HSE06 + transition-state theory with r2SCAN prefactors predicts that oxygen vacancy in low-density amorphous InGaZnO4 (4.75 g/cm³) (number of atoms: 168, sample index: 4) (remark: a learned potential made the glass; not checked against measurements; corrected for the glass's own relaxation) has a log10 of the defect's diffusivity in cm²/s (charge +2, at 100 °C) of -21.1, a log10 of the defect's diffusivity in cm²/s (charge +2, at 200 °C) of -16.8, a log10 of the defect's diffusivity in cm²/s (charge +2, at 300 °C) of -14.1 and a log10 of the defect's diffusivity in cm²/s (charge +2, at 400 °C) of -12.2.